Computed values

At the r2SCAN level, Ni$_{3}$Ti [P6$_{3}$/mmc] shows a bulk modulus of 214 GPa.